First-principles data

polar Pca2_1 Hf0.5Zr0.5O2(111) slab between the (0001) faces of two ruthenium electrodes shorted together, 6 cation planes thick, ordered alloy, hcp Ru strained to fit the film, abrupt single-domain model, polarization counted from cubic fluorite, polarized from bottom to top, with one added O atom in the bottom electrode, one per 45 Å², neutral cell
functional: r2SCAN+rVV10
remark: not checked against measurements
distance from the added O to the nearest Ru (after relaxation): 1.89 Å